Computed values

Mg5TeSe4 in I4/mmm by DD-r2SCANH with spin-orbit coupling → computed energy gap 2.6 eV
ZrFeGe2 in Pbam by DFT-r2SCAN → magnetic moment per atom 0.0 Bohr magnetons per atom
SrLaSnSbO7 in Imma by DFT-r2SCAN → atomic volume 14 Å3/atom
RbKCuVSe4 in C2/c by DFT-HSE06 → computed energy gap 1.9 eV
Cs2Ba4CuZn4Ge4Si25 in I-4, (101) surface plane by DFT-r2SCAN → surface energy γ 0.8 J m⁻²
NdCu3Ni4O12 in Im-3 by two-component LDA → lifetime of delocalized positrons in the perfect lattice 116 ps
infinite-layer BaCuO2 by r2SCAN+U → ΔEf -1.8 eV atom⁻¹
Na7BiS2 in I4_1md, (100) surface plane by r2SCAN+rVV10 → surface energy γ 0.5 J m⁻²
Ir5Pt6Cu4 in P-3m1 by DFT-r2SCAN → ΔEf -0.1 eV atom⁻¹
As4O6 in Cmcm by r2SCAN+rVV10 → ρ_calc 3.11 g cm⁻³, energy above the lowest-energy combination of other phases 34 meV per atom, crystal binding energy relative to isolated atoms 4.20 eV atom⁻¹ [measured: As4O6 (arsenolite (cubic), Fd-3m): density = 3.874 g/cm³ (273 K); As4O6 (phase not stated): cohesive energy = 4.16 eV per atom (heats of formation)]
Sc17Zr18Re in P312 by DFT-PBEsol → ΔEf 0.0 eV atom⁻¹
HoScRe3Os in P6_3mc by DFT-r2SCAN (remark: 4f moments left out) → magnetic moment per atom 0.0 Bohr magnetons per atom
Cu27Se16 in Pmm2, (011) surface by DFT-r2SCAN → surface energy γ 0.3 J m⁻²
Ca3LaGdTh3Br24 in Pm by r2SCAN+rVV10 (remark: the magnetic order is undecided) → maximum on-site magnetic moment 6.99 μ_B
CuGaCOCl4 in P-1, (010) surface plane by r2SCAN+rVV10 (remark: perhaps lowered by a distortion) → surface energy γ 0.1 J m⁻²
Ba2IrTaO6 in Fm-3m by DFT-PBEsol → ΔEf -2.5 eV atom⁻¹
LiSr3AlSb2Se2 in P2_1/c, (10-2) surface plane by r2SCAN+rVV10 → surface energy γ 0.7 J m⁻²
Ca5Ga6V4O24 in I4_122 by DFT-HSE06 → computed energy gap 4.6 eV
ScIn5GaAl5TeS17 in P1 by DFT-HSE06 → computed energy gap 2.9 eV
LaGdUO6 in C2/m by DFT-HSE06 → computed energy gap 3.2 eV
Ba3ScSb3 in Cmce by r2SCAN+rVV10 → atomic volume 40 Å3/atom
BaSb2Te4 in Pnma, neutral missing Sb atom by r2SCAN+rVV10 → change in total supercell magnetisation on introducing a vacancy 0.00 μ_B
NiZnAs in F-43m by r2SCAN+rVV10 → bulk modulus B0 120 GPa
Cu7Te6 in P-3m1 by r2SCAN+rVV10 → magnetic moment per atom 0.0 Bohr magnetons per atom
CuZr2N2S2 in R3m by DFT-r2SCAN → atomic volume 16 Å3/atom
Ca2NiAu in Amm2, (111) surface plane by RPBE → RPBE adsorption energy of CO -1.73 eV
Mg2ZrRh2 in I4/mmm, (001) surface by DFT-r2SCAN → surface energy γ 0.7 J m⁻²
TaPt5 in Cmmm, (010) surface plane by DFT-r2SCAN → workfunction 4.9 eV
AgPt3F16 in P-1 by DFT-r2SCAN → atomic volume 14 Å3/atom
Hf2Pt6B in Fm-3m by DFT-r2SCAN → magnetic moment per atom 0.0 Bohr magnetons per atom
Zr4N in Cmce by DFT-r2SCAN → atomic volume 20 Å3/atom
Mg9W12(OH)2S24Br16 in C2 by DFT-r2SCAN → ρ_calc 5.16 g cm⁻³, energy above the lowest-energy combination of other phases 12 meV per atom, crystal binding energy relative to isolated atoms 4.56 eV atom⁻¹